Calculations on a neutral Fe interstitial in rock-salt InAs (32-atom cell) with HISS yield a density of electronic states g(E) within roughly 0.4 eV on either side of the Fermi level of 0.349 states/eV per atom, a spin polarization near the Fermi level of 7.92 %, a net spin magnetization integrated over the cell of 4.014 μ_B and a largest local magnetic moment (spin contribution) of 3.281 μ_B.
Calculations on CoNbAs (Pnma) with r2SCAN+rVV10 yield a density of electronic states g(E) within roughly 0.4 eV on either side of the Fermi level of 0.726 states/eV per atom.